HSE06 run on ZnMgK₂P₂ (Ibam) finished: calculated VBM–CBM gap = 2.06 eV
r²SCAN+rVV10 run on InPd₃Sr₂Sb₄ (P4̄m2) finished: calculated VBM–CBM gap = 0.00 eV
HSE06 run on WMg₂AgO₆ (P1) finished: calculated VBM–CBM gap = 1.37 eV
HSE06 run on Mn₃La₄LiO₁₂ (P1̄) finished: calculated VBM–CBM gap = 0.00 eV